DFT results

Q: What does HSE06 give for rhombohedral Be₄HgSSe₄ (space group R3m, No. 160)?
A: The calculated bandgap energy is 1.57 eV.

Task: estimate the r2SCAN+SOC result for trigonal hafnium niobium molybdenum nitride (HfNb₃Mo₂N₆) (space group P3m1, No. 156).
Answer: ΔH_f -1.00 eV/atom

Task: estimate the HSE06 result for GaNbO4 (space group F-43m) (-0.75% uniaxial strain along [110]).
Answer: calculated smallest direct gap 6.566 eV

Task: estimate the HSE06 result for tetragonal copper manganese iodide (Cu₂MnI₄) (space group I4̄2m, No. 121).
Answer: electron effective mass m* 0.33 m₀

Q: What does r2SCAN give for PtPd2Mg (space group P4/mmm)?
A: The Debye temperature from elastic wave velocities is 289.4 K.

Task: estimate the HSE06 result for rhombohedral potassium indium chloride (KInCl₃) (space group R3, No. 146) (+1% biaxial strain in (0001), no Poisson relaxation).
Answer: calculated smallest direct gap 3.472 eV

Q: What does PET-OMat-S (machine-learned potential) give for cubic zinc silicide (Zn₂Si) (space group Fm3̄m, No. 225)?
A: The polycrystalline P-wave velocity is 4.197 km/s, the S-wave velocity of the polycrystalline material is 1.756 km/s and the Debye temperature from elastic wave velocities is 229.1 K.

Task: estimate the optB86b-vdW+SOC result for tetragonal intermetallic Ag₃TiAl₄ (space group P4/mmm, No. 123).
Answer: density of states within about 0.2 eV of the Fermi energy 0.437 states/eV per atom

Task: estimate the r2SCAN result for monoclinic lead tin zinc selenide (Pb₂SnZnSe₄) (space group Pm, No. 6).
Answer: theoretical density 6.036 g cm⁻³, avg. NN distance r_NN 2.628 angstrom, lattice constant a 7.206 angstrom, length of lattice vector b 3.998 angstrom, cell length c 9.106 angstrom and β angle of the conventional unit cell 106.5 degrees

Task: estimate the rVV10 result for rhombohedral La₂SeF₂Cl₂ (space group R3̄m, No. 166) (uniaxially strained by -2.4% along [11̄00]).
Answer: atomic volume 22.7 Å³/atom

Task: estimate the PBEsol result for rhombohedral indium gallium aluminum phosphide (InGaAl₃P₅) (space group R3m, No. 160).
Answer: bulk modulus K 82 GPa

Task: estimate the WC result for tetragonal intermetallic Y₂ZnIn (space group P4/mmm, No. 123) (uniaxially strained by +1.2% along [001]).
Answer: density of states within about 0.2 eV of the Fermi energy 0.752 states/eV per atom and mean Fermi velocity ⟨v_F⟩ 3.167 10⁵ m/s

Q: What does PBEsol give for hexagonal intermetallic AgYAl (space group P6₃/mmc, No. 194)?
A: The C33 is 88.25 GPa, the C44 is 46.70 GPa, the isotropic Poisson ratio (VRH) is 0.259, the polycrystalline P-wave velocity is 4.881 km/s, the S-wave velocity of the polycrystalline material is 2.784 km/s and the Debye temperature from elastic wave velocities is 334.3 K.

Q: What does LDA give for monoclinic ordered Sn₀.₇₅Ge₀.₂₅ (space group C2/m, No. 12)?
A: The ΔH_f is 0.06 eV/atom.

Task: estimate the PBEsol result for orthorhombic scandium zinc rhodium oxide (ScZnRhO₄) (space group Imma, No. 74) (biaxially strained by +1.5% in the (100) plane) (remark: doubtful).
Answer: low-frequency dielectric constant 16.0

Q: What does vdW-DF2 give for ScHfZr3 (space group Cm) (+2.4% biaxial strain in the (001) plane, other dimensions held)?
A: The density of states within about 0.2 eV of the Fermi energy is 1.702 states/eV per atom, the energy relative to the unstrained structure is 15.05 meV atom⁻¹ and the average in-plane stress (tensile positive) is 4.052 GPa.

Q: What does BLYP give for AuB (space group I4/mmm) (on the lattice of PtB)?
A: The calculated bandgap energy is 0.00 eV.

Q: What does PET-MAD-S 1.6 (machine-learned potential) give for Ag2Zr2Zn (space group I4/mmm)?
A: The bulk modulus K is 97 GPa.

Q: What does r2SCAN give for orthorhombic cesium magnesium zinc phosphide (CsMgZn₃P₃) (space group Pmm2, No. 25)?
A: The theoretical density is 4.157 g cm⁻³, the avg. NN distance r_NN is 2.600 angstrom, the lattice constant a is 4.078 angstrom, the length of lattice vector b is 4.179 angstrom, the cell length c is 10.46 angstrom and the mean first-shell distance at the P site is 2.515 angstrom.

Q: What does HISS give for monoclinic NbBaP₂O₈ (space group C2/m, No. 12) (remark: doubtful: a missing or small moment may come from starting with too little spin, or none)?
A: The calculated bandgap energy is 0.00 eV.

Q: What does LDA give for trigonal lithium hafnium bromide (Li₂HfBr₆) (space group P3̄1m, No. 162) (remark: without LO-TO splitting)?
A: The maximum zone-center phonon frequency (no LO-TO splitting) is 292 cm^-1.

Task: estimate the LC-ωPBE result for rhombohedral magnesium cadmium mercury telluride (MgCd₂Hg₂Te₅) (space group R3m, No. 160) (remark: doubtful: differences from other cells or methods may come from unequal k-meshes, smearings or other settings).
Answer: calculated smallest direct gap 6.848 eV

Task: estimate the rVV10 result for TaPt2SSe5 (space group P3m1) (+0.8% biaxial strain in the (0001) plane).
Answer: min. optical phonon freq. at Γ (imag. as negative) 21.48 cm^-1

Task: estimate the LDA (VWN) result for orthorhombic niobium nickel silicide (NbNi₂Si₂) (space group Fmmm, No. 69).
Answer: density of states within about 0.4 eV of the Fermi energy 0.564 states/eV per atom

Q: What does PBEsol give for KCdP (space group P-6m2)?
A: The polycrystalline shear modulus in the Voigt-Reuss-Hill approximation is 19.78 GPa, the E_VRH is 49.62 GPa, the C11 is 101.5 GPa, the C12 is 42.20 GPa and the C13 is 6.68 GPa.

Q: What does rev-vdW-DF2 give for tetragonal AlInNi₂Pt₂Ti₂ (space group P4̄m2, No. 115) (uniaxially strained by -0.5% along [001])?
A: The density of states within about 0.2 eV of the Fermi energy is 0.799 states/eV per atom.

Q: What does LDA give for half-Heusler BiNiSc?
A: The atomic volume is 18.8 Å³/atom.

Task: estimate the PBEsol result for orthorhombic Sc₄AsTe₃ (space group Cmmm, No. 65).
Answer: Debye temperature from elastic wave velocities 309.1 K

Q: What does r2SCAN give for ScAl5N6 (space group P-4m2) (-1.6% biaxial strain in the (110) plane)?
A: The lattice constant a is 3.146 angstrom, the cell length c is 13.20 angstrom, the theoretical density is 3.358 g cm⁻³, the avg. NN distance r_NN is 1.907 angstrom, the shortest center-to-vertex distance in the Al coordination polyhedron is 1.892 angstrom and the maximum first-shell Al–neighbour separation r_max is 1.896 angstrom.

Q: What does PBEsol give for monoclinic Cu₂Ba₂STe₂ (space group C2/m, No. 12)?
A: The atomic volume is 26.4 Å³/atom.

Task: estimate the vdW-DF3-opt1 result for monoclinic Zn₂BeSTeSe (space group C2, No. 5).
Answer: calculated bandgap energy 1.52 eV

Task: estimate the r2SCAN result for tetragonal Ca₂SrBaSb₂O (space group I4mm, No. 107) (-3.6% biaxial strain in (001), no Poisson relaxation).
Answer: min. optical phonon freq. at Γ (imag. as negative) 66.83 cm^-1